Computed values

| Formula | Space group | Case | Method | Shortest interatomic distance from Re in the bulk crystal (charge state -1) [Å] | Löwdin charge of Re in the bulk, charge state -1 [e] |
|---|---|---|---|---|---|
| cubic Si | Fd-3m | substitutional Re on the Si site at the 90° Shockley partial dislocation, Burgers vector 1/6⟨112⟩, line along ⟨110⟩, glide plane (111), core structure: glide set, with the single-period reconstruction, one defect per 15.4 Å of line | r2SCAN | 2.34 | 0.06 |